Simulation summary

Task: estimate the rev-vdW-DF2 with spin-orbit coupling result for a vertical stack of 4 MoS2 monolayers in the order AbA/CaC/AcA/CbC (stacking listed bottom to top, anions in uppercase) (remark: not checked against measurements).
Answer: fraction of the CBM probability density in layer 1 from the bottom 10 %, fraction of the CBM probability density in layer 2 from the bottom 40 %, fraction of the CBM probability density in layer 3 from the bottom 40 % and fraction of the CBM probability density in layer 4 from the bottom 10 %

Task: estimate the rev-vdW-DF2 with spin-orbit coupling result for a 4-layer stack of H-MoTe2 in AbA BcB CaC AbA stacking (stacking listed bottom to top, anions in uppercase) (remark: not checked against measurements).
Answer: fraction of the CBM probability density in layer 1 from the bottom 34 %, fraction of the CBM probability density in layer 2 from the bottom 42 %, fraction of the CBM probability density in layer 3 from the bottom 20 % and fraction of the CBM probability density in layer 4 from the bottom 5 %

Task: estimate the HSE06 on r²SCAN+rVV10 geometries result for a 4-layer stack of WS2 in AbA BcB AbA BcB stacking (sites lettered from the bottom, anions in capitals) (remark: not checked against measurements).
Answer: fraction of the CBM probability density in layer 1 from the bottom 0.00 %, fraction of the CBM probability density in layer 2 from the bottom 0.00 %, fraction of the CBM probability density in layer 3 from the bottom 100 % and fraction of the CBM probability density in layer 4 from the bottom 0.00 %